RPBE//rev-vdW-DF2 predicts that H$_{2}$_ad on the ruthenium (10$\bar{1}$5) facet already bearing Cp ligands at a surface density of 2.4 nm⁻² (surface cell area 1.69 nm²) (remark: the same calculation in rev-vdW-DF2 missed its lab check on clean surfaces; it may split as it lands; the search may have missed a lower arrangement of the layer; the clean surface's cell may differ in width) has a ΔE$_{ads}$ relative to the clean surface (positive = weaker adsorption) of 0.19 eV.